First-principles data

crystal, symmetry, system, method, mean nearest-neighbour distance [angstrom], average distance from the Sr site to its 10 nearest neighbors [angstrom]
C2 Sr1, I4/mmm, at the lattice parameters of CaC₂, r²SCAN, 1.689, 2.763